DFT results

| crystal | space group | method | formation enthalpy [eV atom⁻¹] |
|---|---|---|---|
| ScZrGaAl | #10 | r2SCAN | -0.52 |
| Ti4GaC2P | #187 | r2SCAN | -0.98 |
| C14H10N2O2 | #2 | r²SCAN+rVV10 | -0.10 |
| K4U3NpO12 | #229 | r²SCAN+U | -3.15 |
| Y2In3Ga2 | #65 | r2SCAN | -0.54 |
| AgMnPtO6 | C2/c | r2SCAN | -0.81 |
| K2CeCuF8 | #2 | r2SCAN | -3.14 |
| TaNbGa2 | #26 | r2SCAN | -0.33 |
| C18H28Cl4N4O10S2Zn | #2 | r²SCAN+rVV10 | -0.42 |
| K3Fe5(PO4)6 | #15 | r²SCAN+U | -2.32 |
| La8CoRh2Pd | #10 | r2SCAN | -0.41 |
| Ce2Co3Ge5 | #72 | r2SCAN | -0.54 |
| C14H21NO3Si | #2 | r²SCAN+rVV10 | -0.16 |
| GdPu2H8 | #71 | r2SCAN | -0.63 |
| Mn(PO4)F | P-1 | r²SCAN+U | -2.24 |
| AcMgGeI | #166 | r²SCAN+rVV10 | -1.09 |
| Au5Zn2Al3 | #2 | r2SCAN | -0.27 |
| NiCu5Zn | #8 | r2SCAN | -0.03 |
| Lu6Zn23 | #225 | r2SCAN | -0.32 |
| Mg3PdCu2 | #164 | r2SCAN | -0.28 |
| LaCr2CmO6 | Pmc21 | r²SCAN+U | -3.13 |
| Hf4PdPt | P4/mmm | r2SCAN | -0.66 |
| YScMg4 | C2/m | r2SCAN | -0.04 |
| Sr2Ca3Bi2Cu4O12 | #139 | r2SCAN | -1.88 |
| Y3ZrAl8 | #156 | r2SCAN | -0.56 |
| MnV3O8 | #5 | r²SCAN+U | -2.27 |
| VNi9Sb2 | #123 | r2SCAN | -0.12 |
| Rb2LiNbSe4 | #70 | r²SCAN+rVV10 | -1.27 |
| TlMgTeI | #156 | r²SCAN+rVV10 | -0.82 |
| Mn2TiSe4 | #8 | r2SCAN | -1.05 |
| BiScCl6 | #5 | r²SCAN+rVV10 | -1.85 |
| LaMgInBi3 | #11 | r²SCAN+rVV10 | -0.48 |